Simulation summary

1. TiMo<sub>5</sub> in P-3m1, #164: r2SCAN volume per atom 15.6 Å3/atom